Calculated properties

Co3 Cu1 Nb2 in R-3m, No. 166
functional: r2SCAN
c33: 401.6 GPa
c44: 89.50 GPa
Poisson's ratio (Voigt–Reuss–Hill average): 0.300
polycrystalline P-wave velocity: 6.415 km s⁻¹
transverse acoustic velocity vT in polycrystalline form: 3.428 km s⁻¹
Debye characteristic temperature from elastic data: 489.1 K

Mg1 Pb2 Sn1 Te4 in C2/m, No. 12
functional: SOGGA
remark: doubtful: it includes the strain energy of another functional's geometry
E_f: -0.43 eV/atom